DFT results

monoclinic Zn<sub>2</sub>Al<sub>3</sub>GaTe<sub>8</sub> in C2, no. 5 | PET-OMAD-S (machine-learned potential) | minimum optical phonon frequency ω<sub>min</sub> at the Γ point (imaginary modes negative): 35.26 cm^-1
hexagonal Ag<sub>2</sub>PbSnO<sub>4</sub> in P-6m2, no. 187 | MACE-MPA-0 (machine-learned potential) | minimum optical phonon frequency ω<sub>min</sub> at the Γ point (imaginary modes negative): -49.01 cm^-1
tetragonal Nb<sub>2</sub>MnPt<sub>9</sub> in P4/mmm, no. 123 | PBEsol | minimum optical phonon frequency ω<sub>min</sub> at the Γ point (imaginary modes negative): 66.07 cm^-1
monoclinic Nb<sub>10</sub>Mo in C2/m, no. 12 | PET-OMat-S (machine-learned potential) | minimum optical phonon frequency ω<sub>min</sub> at the Γ point (imaginary modes negative): 116.0 cm^-1